hydrogen-terminated silicon (111) with one Si-H bond per top-layer atom, etch step (*Si)SiI3 + I2(g) → *SiI + SiI4(g) (I2 breaking the last Si-Si back bond; once the site has reacted with 2 HI), periodic slab with a lateral area of 1.15 nm² | r2SCAN+rVV10 (remark: may include the relief of strain in an etched pit; other bonds change too) | zero-point correction to the reaction energy (from the separated reactants to the separated products): 0.01 eV
dimer-reconstructed Ge(100)-(2×1) surface with each dimer atom capped by one F, etch step (*Ge)2GeF2 + Br(g) → (*Ge)GeBrF2 + *Ge• (Br• breaking the Ge-Ge back bond; once the site has reacted with 1 F2), lateral cell area of 1.28 nm² | r2SCAN+rVV10 (remark: a structure isn't fully relaxed; its electronic state is in doubt; without the halogen atom's spin-orbit coupling) | zero-point correction to the reaction energy (from the separated reactants to the product): 0.01 eV
bare a-Al₂O₃, etch step ClF3(g) → ClF2 (on 1 Al and 1 O) + F (on 1 Al) (ClF3 breaking its Cl-F bond), periodic slab with a lateral area of 1.11 nm² | r2SCAN+rVV10 (remark: a lower product lies off this path; one patch of a glass that a learned potential made) | zero-point correction to the reaction energy (from the separated reactants to the product): 0.04 eV